DFT results

DFT-PBEsol run on beta-gallium(III) oxide, substitutional chromium on the gallium site, charge-neutral, spin S = 3/2, on the Ga(oct) sublattice finished: smallest eigenvalue of the on-site force-constant matrix of Cr = 19.6 eV/Å², on-site force constant of Cr along the intermediate principal axis = 24.3 eV/Å², largest eigenvalue of the on-site force-constant matrix of Cr = 25.0 eV/Å²
DFT-r2SCAN run on cubic boron arsenide, interstitial chromium, neutral charge state finished: onsite force constant Φii of the chromium atom along any direction = 19.2 eV/Å²
DFT-HSE06 run on wurtzite AlN (P63mc), Cr on Al's site, charge +1, 2 unpaired electrons finished: smallest eigenvalue of the on-site force-constant matrix of Cr = 22.5 eV/Å², on-site force constant of Cr along the intermediate principal axis = 27.5 eV/Å², largest eigenvalue of the on-site force-constant matrix of Cr = 27.5 eV/Å²
DFT-HSE06 run on diamond-cubic Ge (Fd-3m), Cr on Ge's site, charge -1, 3 unpaired electrons (remark: from a small supercell, whose images affect the defect strongly) finished: smallest eigenvalue of the on-site force-constant matrix of Cr = 8.7 eV/Å², on-site force constant of Cr along the intermediate principal axis = 8.7 eV/Å², largest eigenvalue of the on-site force-constant matrix of Cr = 11.7 eV/Å²
DFT-PBEsol run on zinc-blende silicon carbide, substitutional chromium on the silicon site, charge q = 0, 2S = 2 (remark: from a small supercell, whose images affect the defect strongly) finished: onsite force constant Φii of the chromium atom along any direction = 20.5 eV/Å²
DFT-HSE06 run on bixbyite indium(III) oxide, substitutional chromium on the indium site, C2-symmetric In site, charge +1, 2 unpaired electrons finished: smallest eigenvalue of the on-site force-constant matrix of Cr = 17.8 eV/Å², on-site force constant of Cr along the intermediate principal axis = 21.3 eV/Å², largest eigenvalue of the on-site force-constant matrix of Cr = 24.3 eV/Å²